low-temperature clinopyroxene LiCrSi2O6, (010) surface plane, terminated by half a plane of Li2O4 over CrSi2O2, O, O, O, O, CrSi2O2 and Li2O4, from the bulk band edges; HSE; CBM depth below vacuum: 3.5 eV
trigonal BaGe4O9 (No. 150), (10-10) surface plane, terminated by GeO2 over GeO2, from the bulk band edges; r²SCAN; CBM depth below vacuum: 4.5 eV
rhombohedral TeSe2 (No. 166), (0001) surface plane, terminated by Se over Te, from the bulk band edges; HSE; CBM depth below vacuum: 5.1 eV
cubic Sr6ZrO8 (No. 225), (100) surface plane, terminated by Sr2ZrO4 over O, from the bulk band edges; HSE; CBM depth below vacuum: 0.0 eV
cubic MgZn7Se8 (No. 216), (100) surface plane, terminated by half a plane of Zn over 4 Se, from the bulk band edges; HSE; CBM depth below vacuum: 3.6 eV
monoclinic CuBSeS (No. 9), (20-1) surface plane, terminated by Se over B, from the bulk band edges; r²SCAN; CBM depth below vacuum: 3.3 eV
Rb7Au5O2 (Immm), (100) surface, ending in Rb7Au5O2 over Rb7Au5O2, from the bulk band edges; HSE; CBM depth below vacuum: 2.2 eV
triclinic LiSrP3O9 (No. 2), (011) surface plane, terminated by Li over half a plane of O, SrO and O, from the bulk band edges; r²SCAN; CBM depth below vacuum: 0.3 eV